Simulation summary

F6 Fr2 Lu1 Rb1 (Fm3̄m) by r2SCAN+D3(BJ)-ATM -> cell volume per atom 22.1 Å^3/atom